DFT results

Q: What does HSE06 hybrid DFT give for orthorhombic TaRuSe4 [Pmn21, No. 31]?
A: The calculated band gap is 0.00 eV.

Task: estimate the HSE06 hybrid DFT result for orthorhombic C6H5BrN2O2 [Pna21, No. 33].
Answer: calculated band gap 2.84 eV